DFT results

PBE predicts that the (110) surface of CoNiSnSi (cobalt nickel tin silicide) (P4mm, #99) (slab thickness = 9.1 Å) has an electronic DOS in a window of about ±0.2 eV centered on the Fermi energy of 0.778 states/eV per atom.
PBEsol gives the (110) surface of rock-salt TiN (Fm-3m) (10.5 Å film) an electronic DOS in a window of about ±0.2 eV centered on the Fermi energy of 0.458 states/eV per atom.
PBEsol predicts that the (010) surface of α-PbO2-type GeO2 (Pbcn) (5.4 Å film) (remark: doubtful: it includes the strain energy of another functional's geometry) has a specific surface energy of 1.53 J/m^2.
PBE+D3(BJ) gives ZrTiS4 (P-3m1) a unit-cell parameter a of 3.510 Å and a c of 11.22 Å.
r2SCAN gives Au-site Cu (Cu(Au)) in La-Au compound LaAu (Cmcm, #63) (doped at 1 in 12, biaxially strained by -0.5% in the (001) plane) a substitution energy E_sub of 1.54 eV.
r2SCAN predicts that a neutral Si vacancy (site 1 of 4) in W3MoSi8 (P2/m) (24-atom cell) has an average outward relaxation of the first-neighbor shell around the defect of -0.020 Å and a greatest distance moved by any host atom of 0.123 Å.
PBEsol gives the (111) surface of antifluorite rubidium selenide (Fm3̄m, #225) (slab thickness = 13.8 Å) an E_vac − E_VBM of 3.10 eV.
r2SCAN+rVV10 predicts that the (010) surface of HfSnO₄ (hafnium tin oxide) (Cmmm, #65) (slab thickness = 6.9 Å) has an electron affinity (EA) of 4.57 eV.
r2SCAN gives the (010) surface of Ta-W compound TaW₆ (Fmmm, #69) (slab thickness = 11.2 Å) a work function of 4.83 eV.
PBEsol predicts that a film, in (001) orientation, of Fe₂NiO₃ (iron nickel oxide) (ca. 13 Å thick, outermost iron exchanged for cobalt) has a magnetization M of 1.48 μB per atom.
SevenNet-0 (machine-learned potential) predicts that Al5P2As3 (R3m) has a lowest q = 0 optical phonon frequency ν_opt (minus sign if imaginary) of 56.85 cm^-1.
PBE+D3(BJ)-ATM gives the (110) surface of rocksalt potassium chloride (slab thickness = 6.8 Å) a calculated minimum direct energy gap of 4.110 eV. In the lab, bulk KCl (Fm-3m) shows a band gap of 8.4 eV (direct).